1. OsCoTa (space group P6₃/mmc, no. 194): DFT-r2SCAN average volume per atom 14 Å^3/atom
2. Zr₇GeV₁₆O₅₆ (space group R3̄, no. 148): DFT-r2SCAN enthalpy of formation -2.8 eV per atom
3. (104) ordered Zr₀.₇₅Ti₀.₂₅Zn surface (space group P4/mmm, no. 123): DFT-r2SCAN work function φ 4.2 eV
4. In₃Ti₄ (space group P6₃/m, no. 176): DFT-r2SCAN enthalpy of formation -0.2 eV per atom
5. PaMnSi2 (space group Cmcm), (170) surface: r2SCAN+rVV10 surface formation energy 1.7 J/m^2
6. chalcopyrite AgAlSe2 (space group I-42d): r2SCAN+rVV10 vertical energy gap from the conduction band edge to the next band up 1.01 eV, smallest separation ΔE_min to the next band for near-edge hole states 0.21 eV, hole effective mass in the lightest direction 0.84 m_e, largest principal effective mass of holes 1.37 m_e, magnitude of the exchange splitting of the valence band edge 0.00 eV, energy separation to the next band at the valence band maximum 0.28 eV
7. CsCl-type NiSi: DFT-r2SCAN spin polarization of the current (negative for minority spin) 0.00 %, smallest principal plasma frequency 5.91 eV, maximum plasma frequency over all directions 5.91 eV, ρ0λ 12.4 10⁻¹⁶ Ω m², ρλ along the best axis 12.4 10⁻¹⁶ Ω m², worst-axis ρλ product 12.4 10⁻¹⁶ Ω m²
8. (101̄7) Sc₄TeS₂ surface (space group R3̄m, no. 166): DFT-r2SCAN work function φ 3.1 eV